{"compound": "Co2RuSi2", "space_group": "Pmma, No. 51", "method": "r2SCAN meta-GGA", "volumetric mass density [g/cm^3]": 7.45, "formation energy ΔE_cp relative to the most competing phases [meV per atom]": 265, "cohesive energy (E_coh) [eV/atom]": 5.19, "N(E_F) [per eV per atom]": 0.68}